{"formula": "cyclo[C(CH2CH3)CH2CH2CHCHCH]* + * → cyclo[C(CH2CH3)CH2CHCHCHCH]* + H* over Ru(10-11)", "xc": "harmonic transition-state theory on rev-vdW-DF2", "remark": "this method missed its lab check on barriers", "log10 of the forward rate constant in s⁻¹ at 200 °C": 13.0, "log10 of the forward rate constant in s⁻¹ at 300 °C": 13.1, "log10 of the forward rate constant in s⁻¹ at 400 °C": 13.1, "log10(k_rev/s⁻¹) at 300 °C, per site at unit coverages": 6.9, "log₁₀ of the surface reaction probability per collision from the gas phase at 300 °C": 0.0}